{"compound": "Mg5SrAs4", "space_group": "P-3m1, No. 164", "method": "vdW-DF", "volume [Å³/atom]": 24.5}